Calculated properties

crystal, space group, system, method, result, lab value
monoclinic UMgSr2O6, "P2_1/c, no. 14", -, r²SCAN, crystal density 6.42 g/cm³; E_coh per atom 6.09 eV atom⁻¹, -
PrHf2F11, Ibam, -, r²SCAN, crystal density 5.50 g/cm³; formation energy with respect to competing phases 9 meV per atom, -
orthorhombic FeCu2O4, "Imma, no. 74", -, r²SCAN+U, crystal density 5.72 g/cm³; formation energy with respect to competing phases 110 meV per atom, -
trigonal AlCo2Si2, "P-3m1, no. 164", -, LDA, crystal density 5.69 g/cm³; formation energy with respect to competing phases 30 meV per atom; Fermi-level density of states 0.28 per eV per atom, -
hexagonal MoZnN2, "P6_3mc, no. 186", -, r²SCAN, crystal density 7.49 g/cm³; formation energy with respect to competing phases 8 meV per atom; E_coh per atom 4.60 eV atom⁻¹, -
SrPrCuSe3, Pnma, -, r²SCAN, crystal density 5.61 g/cm³; formation energy with respect to competing phases -17 meV per atom, -
cubic OsZr, "Pm-3m, no. 221", -, LDA, crystal density 13.93 g/cm³; formation energy with respect to competing phases -102 meV per atom; Fermi-level density of states 0.22 per eV per atom, -
tetragonal AuMn7N2, "P4/mmm, no. 123", -, r²SCAN, crystal density 7.93 g/cm³; formation energy with respect to competing phases -7 meV per atom; E_coh per atom 3.97 eV atom⁻¹; Fermi-level density of states 0.28 per eV per atom, -
orthorhombic GaY8B32, "Imm2, no. 44", spin-restricted, r²SCAN, crystal density 4.42 g/cm³; E_coh per atom 6.25 eV atom⁻¹; Fermi-level density of states 0.13 per eV per atom, -
CoIn8, P-62m, -, r²SCAN, crystal density 7.69 g/cm³; E_coh per atom 2.62 eV atom⁻¹; Fermi-level density of states 0.39 per eV per atom, -
antiperovskite GaCr3N, -, -, PBEsol, crystal density 7.40 g/cm³; formation energy with respect to competing phases 14 meV per atom; Fermi-level density of states 1.02 per eV per atom, -
triclinic Ag4TeS5, "P-1, no. 2", -, r²SCAN+rVV10, crystal density 5.48 g/cm³; formation energy with respect to competing phases 88 meV per atom; E_coh per atom 3.04 eV atom⁻¹, -
monoclinic NiCaSi2O6, "C2/c, no. 15", -, r²SCAN+U+rVV10, crystal density 3.85 g/cm³; formation energy with respect to competing phases -21 meV per atom, -
tetragonal Ti2SrBaO6, "P4/mmm, no. 123", -, r²SCAN, crystal density 5.61 g/cm³; formation energy with respect to competing phases 5 meV per atom; E_coh per atom 6.45 eV atom⁻¹, -
BiOS, I4/mmm, -, optB86b-vdW, crystal density 7.53 g/cm³; formation energy with respect to competing phases 40 meV per atom, -
monoclinic GeSeS, "P2_1/c, no. 14", -, r²SCAN+rVV10, crystal density 3.90 g/cm³; formation energy with respect to competing phases 17 meV per atom; E_coh per atom 3.61 eV atom⁻¹, GeSeS (β): density 3.6 g/cm³ (phase obtained by shock compression)